LiF was studied in r2SCAN meta-GGA, where its melting point equals 1206 K. As measured, it has a melting point of 1140 K.
rock-salt CaO in Fm-3m (at 6 GPa) was studied in r2SCAN meta-GGA, where its melting point equals 3611 K. Measurements on CaO (Fm-3m) find a melting point of 2927 °C (adopted intermediate of three solar-furnace measurements, uncertainty 50 K).